According to r2SCAN meta-GGA, a Ga atom (bonded to 5 O; 3.98 Å from the defect) at interstitial H (charge -1; as H on metal; nearest metals In at 1.8 Å, Ga at 1.9 Å, Ga at 2.5 Å, Ga at 2.8 Å and In at 3.8 Å) in amorphous InGaZnO4 (cooled at 3 K/ps) (remark: not checked against measurements; a learned potential made the glass; usually not the lowest form at this charge; includes a lasting rearrangement of the glass; without the cell's charged background, about 0.2 eV higher per unit of positive charge; with the core hole its sign may differ) has a Ga 1s XPS binding energy shift (initial-state approximation) referenced to the mean of all Ga sites in the defect-free film of 0.12 eV and an initial-state contribution to the Ga 1s binding energy shift, referenced to the same atom with no defect present of -0.12 eV.